Within r²SCAN, yttrium oxide in Pbcn, No. 60 (10 GPa) is found to have a longest Y–X distance (X = first-shell neighbor) of 2.351 angstrom and a volume strain εV of -5.502 %.

CuAu-ordered InGaP2 in P-4m2, No. 115 (m/n superlattice, m = 1, n = 1) was studied in PET-OMAD-S (machine-learned potential), where its V/N equals 23 A^3/atom.

Within PBEsol, Hf4SnC2Se in P-6m2, No. 187 is found to have a density of states N(E) averaged over approximately EF ± 0.2 eV of 0.324 states/eV per atom, a shear modulus (VRH average) of 104.9 GPa, an aggregate Young's modulus Y (VRH) of 257.3 GPa, a single-crystal elastic constant C11 of 275.8 GPa, a single-crystal elastic constant C12 of 79.43 GPa and a single-crystal elastic constant C13 of 102.3 GPa.

Within PET-OMat-S (machine-learned potential), NbPd2 in Immm, No. 71 is found to have a lowest optical-branch frequency at the BZ center (negative for an imaginary mode) of 126.9 cm^-1.

Within r²SCAN, In4N2PAs in I-4 (+1.5% biaxial strain in the (001) plane) is found to have a strain perpendicular to the (001) plane of -1.978 %.

RhCu in R-3m was studied in r²SCAN, where its theoretical energy band gap equals 0.0 eV.

ScAlO3 in P21/m (+3% biaxial strain in the (100) plane, other dimensions held) was studied in r²SCAN, where its theoretical energy band gap equals 5.2 eV.

Within GFN1-xTB (tight binding), Pb3CdTe4 in Pmmm (+2% biaxial strain in the (001) plane) is found to have a V/N of 31 A^3/atom.

Zr3Nb3Ir2 in R32, No. 155 was studied in HSE06, where its theoretical energy band gap equals 0.0 eV.

Within r²SCAN, SrCa3As2 in Immm, No. 71 is found to have a mass per unit volume of 3.452 g cm⁻³, a mean nearest-neighbour distance of 3.011 angstrom, a ⟨dNN⟩ for Sr of 3.190 angstrom and a ⟨dNN⟩ for Ca of 3.010 angstrom.

Within BEEF-vdW, V2Pd3 in I4/mmm, No. 139 is found to have a V/N of 15 A^3/atom.

Within r2SCAN+SOC, TaNb3Mo4 in Pmmm, No. 47 (+0.8% uniaxial strain parallel to [010]) is found to have a V/N of 17 A^3/atom.

Within vdW-DF-cx, LaAl2B2 in P-3m1, No. 164 is found to have a V/N of 16 A^3/atom.

SrSn2Sb2 in R-3m, No. 166 was studied in PET-OMat-S (machine-learned potential) (remark: doubtful: the cell is unstable against strain in DFT), where its single-crystal elastic constant C11 equals 38.81 GPa, its single-crystal elastic constant C12 equals 16.82 GPa, its single-crystal elastic constant C13 equals 9.44 GPa, its single-crystal elastic constant C33 equals 14.29 GPa and its single-crystal elastic constant C44 equals -8.74 GPa.

Within vdW-DF-C09, α-tantalum hemicarbide in P-3m1, No. 164 (+1.6% isotropic strain within the (11-20) plane) is found to have a theoretical energy band gap of 0.0 eV. When unstrained Ta2C (P-3m1) is measured, the band gap is 0 eV (a metal, no gap).

InGaPBi in P3m1, No. 156 (cell parameters taken from InGaPSb) was studied in SevenNet-l3i5 (machine-learned potential), where its lowest optical-branch frequency at the BZ center (negative for an imaginary mode) equals 40.72 cm^-1.

CaPb2MoO6 in C2/m was studied in HSE06, where its lowest optical-branch frequency at the BZ center (negative for an imaginary mode) equals -50.46 cm^-1.

Within EV93, zinc-blende CdS in F-43m (-1% uniaxial strain along [110]) is found to have a theoretical min. direct gap of 1.790 eV. In the lab, unstrained CdS (sphalerite, F-43m) shows a band gap of 2.4 eV.

Within r²SCAN, RuLiZn2 in Fm-3m, No. 225 is found to have a density of states N(E) averaged over approximately EF ± 0.2 eV of 0.433 states/eV per atom, an orientationally averaged unscreened plasma frequency of 5.399 eV and a directionally averaged resistivity–mean free path product of 10.47 10⁻¹⁶ Ω m².

BeMn3O6 in R3, No. 146 was studied in PET-OMat-S (machine-learned potential), where its shear modulus (VRH average) equals 58.45 GPa, its aggregate Young's modulus Y (VRH) equals 151.5 GPa, its single-crystal elastic constant C11 equals 302.0 GPa, its single-crystal elastic constant C12 equals 100.9 GPa, its single-crystal elastic constant C13 equals 60.63 GPa and its single-crystal elastic constant C33 equals 148.2 GPa.

Ba6Cu2AuBi3 in Immm, No. 71 was studied in rev-vdW-DF2, where its V/N equals 37 A^3/atom.

Ag5ScF8 in C2/m, No. 12 was studied in LDA (remark: doubtful: it includes the strain energy of another functional's geometry), where its formation enthalpy equals -1.8 eV/atom.

Ag3CuAl2 in P3m1, No. 156 was studied in OFR2, where its theoretical energy band gap equals 0.0 eV.

CdHgZn2Se4 in P-42m, No. 111 was studied in AM05, where its V/N equals 25 A^3/atom.